Computed values

gaseous ZrCp(NMe2), name: (cyclopentadienyl)(dimethylamido)zirconium
functional: ωB97X-D3(BJ)
shortest Zr-C distance (center to ligand): 2.405 Å
longest Zr-C distance (center to ligand): 2.578 Å
Zr-N distance: 2.049 Å
Cp-Zr-N angle: 154 degrees